Computed values

La2S2HF (Pmma) was studied in DFT-HSE06, where its density equals 5.332 g/cm³ and its mean distance to the nearest neighbour equals 2.593 Å.

NiZn2Al (P63/mmc) was studied in DFT-r2SCAN, where its density equals 6.609 g/cm³, its mean distance to the nearest neighbour equals 2.414 Å, its lattice constant a equals 4.059 Å, its lattice constant c equals 7.623 Å and its mean distance from the Ni site to its 11 nearest neighbours equals 2.560 Å.

P8S9 (R-3m) was studied in r2SCAN+D3(BJ), where its density equals 2.879 g/cm³, its mean distance to the nearest neighbour equals 2.380 Å, its lattice constant a equals 3.406 Å, its lattice constant c equals 92.35 Å and its mean distance from the P site to its first shell of neighbours equals 2.419 Å.

Fe2MnNiGe8 (Immm) was studied in DFT-PBEsol, where its density equals 6.746 g/cm³, its mean distance to the nearest neighbour equals 2.296 Å, its lattice constant a equals 5.915 Å, its lattice constant b equals 8.189 Å, its lattice constant c equals 8.195 Å and its mean distance from the Mn site to its 6 nearest neighbours equals 2.311 Å.